DFT results

Compound	Theory	Result
cubic hafnium oxide (110) on cubic silicon(100)	r2SCAN+rVV10	shortest distance across 1.70 Å; interface dipole -2.28 eV
3C-Ag(110) on orthorhombic lanthanum rhodate (100), fit 2	r2SCAN+rVV10	shortest distance across 2.14 Å; interface dipole -0.110 eV
Pm-3m YMg(100) on Fd-3m MgIn2S4(100)	r2SCAN+rVV10	shortest distance across 2.51 Å; interface dipole -1.79 eV
B2 NdZn(100) on monoclinic zinc pyrovanadate (110)	r2SCAN+rVV10	shortest distance across 2.23 Å; interface dipole -1.89 eV
fcc nickel(111) on trigonal lanthanum oxide (0001)	r2SCAN+rVV10	shortest distance across 2.12 Å; interface dipole 2.13 eV
Im-3m Nb(100) on R-3m AgScO2(01-12)	r2SCAN+rVV10	shortest distance across 2.05 Å; interface dipole 0.243 eV
Pm-3m Cu3Au(100) on P4/nmm WO3(001)	r2SCAN+rVV10	shortest distance across 2.05 Å; interface dipole -1.55 eV
P21/m HfSe3(001) on Fd-3m C(111)	r2SCAN+rVV10	shortest distance across 1.99 Å
tetragonal Ti5Se4(100) on hexagonal aluminum nitride (10-10), fit 2	r2SCAN+rVV10	shortest distance across 2.10 Å; interface dipole -0.506 eV
orthorhombic nickel germanide (101) on cubic cesium lead chloride (110)	r2SCAN+rVV10	shortest distance across 2.20 Å; interface dipole 0.358 eV
1T-PtTe2(0001) on hexagonal molybdenum ditelluride (0001)	r2SCAN+rVV10	shortest distance across 3.77 Å; interface dipole 0.125 eV
cubic yttrium dihydride (110) on orthorhombic Pt2Ge3(100)	r2SCAN+rVV10	shortest distance across 1.71 Å; contact potential -2.98 eV